According to r2SCAN, GaSrF6 in R-3m, rhombohedral has a hyperbolic spectral bandwidth Δ(ħω) of 0.12 eV and an absorptive part ε_2 of the interband dielectric function averaged from 800 to 2500 nm of 2.6. According to r2SCAN, AlRhLi2 in F-43m, cubic has an absorptive part of the interband relative permittivity at 0.5 eV of 54, an absorptive part of the interband relative permittivity at 0.75 eV of 36, an absorptive part of the interband relative permittivity at 1 eV of 19, an absorptive part of the interband relative permittivity at 1.25 eV of 17, an absorptive part of the interband relative permittivity at 1.5 eV of 13 and an absorptive part of the interband relative permittivity at 2 eV of 14.